[r2SCAN] interface between Pt3Ca and amorphous zirconia (remark: a learned potential made the glass; this method failed a lab check: effective work function on HfO₂): effective metal work function = 4.13 eV
[r2SCAN] interface between NbPt and amorphous hafnium oxide (remark: a learned potential made the glass; this method failed a lab check: effective work function on HfO₂): effective metal work function = 4.05 eV
[r2SCAN] interface between Zr3Sc and amorphous silica (remark: a learned potential made the glass): effective metal work function = 3.59 eV, separated-electrode WF = 3.14 eV, ideal work of separation with unrelaxed surfaces = 3.45 J/m²
[r2SCAN] interface between CrHf and amorphous hafnium oxide (remark: a learned potential made the glass; this method failed a lab check: effective work function on HfO₂): effective metal work function = 3.50 eV